* bare AlN(10-10), surface Al atom (bonded to 3 N, and to N of the adsorbate; 0.1 Å below the adsorbate-free surface's top heavy atom; one of 2 alike) beside intact adsorbed N2H4, coverage 1.08 per nm²: r2SCAN ΔSCF on r2SCAN+rVV10 geometries (remark: its lab check passed, but had no case like this; its calibration, in a metal, may not carry over) EB(Al 2p3/2) (adsorbate-free surface E_vac = 0, calibrated to one experimental line) 78.01 eV